When the (010) surface of HfPdSb in Pnma (10.9 Å film) is calculated with MS-PBEl, the mean density of states in a window of roughly ±0.2 eV centred on E_F is 0.550 states/eV per atom.
When Nb2MoTe6 in C2/m is calculated with r2SCAN+D3(BJ) (remark: doubtful), the mean density of states in a window of roughly ±0.2 eV centred on E_F is 0.291 states/eV per atom.
When a (100) film of CrRh3 (about 8 Å thick, with V for the outermost Cr) is calculated with r2SCAN (remark: doubtful), the mean density of states in a window of roughly ±0.2 eV centred on E_F is 1.183 states/eV per atom, the spin polarization near the Fermi level is 11.06 % and the highest spin moment of any atom is 2.880 μ_B.
We ran mTASK on a (100)-oriented NiAuSn2 surface in Pmmn, #59 (7.7 Å film) and found that its mean density of states in a window of roughly ±0.2 eV centred on E_F is 0.452 states/eV per atom.
When a (100) film of TiNiSi2 (about 11 Å thick (on the ordered crystal's own axes), with Hf for the outermost Ti) is calculated with rev-vdW-DF2, the mean density of states in a window of roughly ±0.2 eV centred on E_F is 0.685 states/eV per atom.
When NaCl-type NpAs is calculated with r2SCAN, the mean density of states in a window of roughly ±0.2 eV centred on E_F is 1.561 states/eV per atom, the Fermi velocity averaged over the Fermi surface is 1.084 10⁵ m/s, the spin polarization near the Fermi level is 89.65 % and the highest spin moment of any atom is 3.547 μ_B. Experimentally, it has an ordered moment of 2.5 μB (NaCl type, for Np).
We ran PBEsol on a (001)-oriented Ni6AuZn5 surface in P2/m, #10 (6.2 Å film) and found that its mean density of states in a window of roughly ±0.2 eV centred on E_F is 0.839 states/eV per atom.
We ran HSE06 on CoSn4 in P4/nbm, #125 and found that its mean density of states in a window of roughly ±0.2 eV centred on E_F is 0.325 states/eV per atom.
When a (100)-oriented IrCoNi2Al4 surface in I4mm, #107 (4.0 Å film) is calculated with PBEsol, the mean density of states in a window of roughly ±0.2 eV centred on E_F is 0.747 states/eV per atom.
When a (110) film of Pd2AgSb (about 9 Å thick (on the ordered crystal's own axes), with Cu for the outermost Ag) is calculated with r2SCAN (remark: doubtful), the mean density of states in a window of roughly ±0.2 eV centred on E_F is 0.482 states/eV per atom.
When a (10-10)-oriented Au7In6Sb2 surface in P-3m1, #164 (7.9 Å film) is calculated with r2SCAN, the mean density of states in a window of roughly ±0.2 eV centred on E_F is 0.294 states/eV per atom.
We ran optB88-vdW on a (110)-oriented La5PSe4 surface in I4/mmm, #139 (9.0 Å film) and found that its mean density of states in a window of roughly ±0.2 eV centred on E_F is 0.459 states/eV per atom.
When a (110)-oriented RuPtNi2Al4 surface in P4mm, #99 (6.4 Å film) is calculated with r2SCAN+rVV10, the mean density of states in a window of roughly ±0.2 eV centred on E_F is 0.407 states/eV per atom.
When a (010) film of AuAg4Sn (about 9 Å thick (on the ordered crystal's own axes), with Ga for the outermost Sn) is calculated with PBEsol (remark: doubtful), the mean density of states in a window of roughly ±0.2 eV centred on E_F is 0.407 states/eV per atom.
We ran rMS-RPBEl on a (101)-oriented Hf5Ru4Zn surface in P4/mmm, #123 (12.6 Å film) (remark: doubtful) and found that its mean density of states in a window of roughly ±0.2 eV centred on E_F is 0.539 states/eV per atom.
When a (10-10)-oriented Y3RhIn2Al3 surface in P-62m, #189 (6.2 Å film) is calculated with PBEsol (remark: doubtful), the mean density of states in a window of roughly ±0.2 eV centred on E_F is 1.005 states/eV per atom.
We ran WC on SrLaAu3 in Cmcm, #63 and found that its mean density of states in a window of roughly ±0.2 eV centred on E_F is 0.535 states/eV per atom.
When a (100)-oriented YB surface in Cmcm, #63 (8.8 Å film) is calculated with HSE06, the mean density of states in a window of roughly ±0.2 eV centred on E_F is 0.504 states/eV per atom.
When GdAu2Si2 in I4/mmm, #139 is calculated with BEEF-vdW, the mean density of states in a window of roughly ±0.2 eV centred on E_F is 0.364 states/eV per atom, the spin polarization near the Fermi level is -30.26 % and the highest spin moment of any atom is 6.713 μ_B.
When a (001)-oriented Se surface in Cmcm, #63 (11.3 Å film) is calculated with r2SCAN (remark: doubtful), the mean density of states in a window of roughly ±0.2 eV centred on E_F is 0.304 states/eV per atom.
We ran HSEsol on ThIrSi3 in I4mm, #107 and found that its mean density of states in a window of roughly ±0.2 eV centred on E_F is 0.293 states/eV per atom.
When a (10-11)-oriented CoNi2Al2 surface in R-3m, #166 (9.1 Å film) is calculated with PBEsol, the mean density of states in a window of roughly ±0.2 eV centred on E_F is 0.951 states/eV per atom, the spin polarization near the Fermi level is -11.04 % and the highest spin moment of any atom is 0.218 μ_B.
We ran PBEsol on a (001)-oriented Ba2AuO4 surface in I4/mmm, #139 (6.4 Å film) and found that its mean density of states in a window of roughly ±0.2 eV centred on E_F is 0.280 states/eV per atom.
When a (001)-oriented HfZrCu3 surface in Cmcm, #63 (8.4 Å film) is calculated with vdW-DF3-opt2, the mean density of states in a window of roughly ±0.2 eV centred on E_F is 0.929 states/eV per atom.
When the (10-10) surface of LaRhGa in P-62m (6.1 Å film) is calculated with r2SCAN+SOC, the mean density of states in a window of roughly ±0.2 eV centred on E_F is 0.647 states/eV per atom.
When a (010) film of Pt5In (about 12 Å thick, with Ag for the outermost Pt) is calculated with PBEsol, the mean density of states in a window of roughly ±0.2 eV centred on E_F is 0.539 states/eV per atom.
When a (100)-oriented Sc4Ru3Co surface in I4/mmm, #139 (4.4 Å film) is calculated with HSE06, the mean density of states in a window of roughly ±0.2 eV centred on E_F is 0.449 states/eV per atom, the spin polarization near the Fermi level is -13.45 % and the highest spin moment of any atom is 1.906 μ_B.
We ran OFR2 on Zr4RuRh in P4/mmm, #123 and found that its mean density of states in a window of roughly ±0.2 eV centred on E_F is 0.797 states/eV per atom.
We ran LDA on a (11-20)-oriented CrZrCN surface in R3m, #160 (4.7 Å film) (remark: not the ground state) and found that its mean density of states in a window of roughly ±0.2 eV centred on E_F is 0.512 states/eV per atom, its spin polarization near the Fermi level is 12.62 % and its highest spin moment of any atom is 2.015 μ_B.
We ran GAM on Ca5Ag in P4/mmm, #123 and found that its mean density of states in a window of roughly ±0.2 eV centred on E_F is 1.143 states/eV per atom.
When a (10-10)-oriented TiNi2 surface in P63/mmc, #194 (8.1 Å film) is calculated with r2SCAN+rVV10, the mean density of states in a window of roughly ±0.2 eV centred on E_F is 1.288 states/eV per atom.
When Co2Pt2Cu in Imm2, #44 is calculated with HSE06, the mean density of states in a window of roughly ±0.2 eV centred on E_F is 0.339 states/eV per atom, the spin polarization near the Fermi level is -22.71 % and the highest spin moment of any atom is 2.332 μ_B.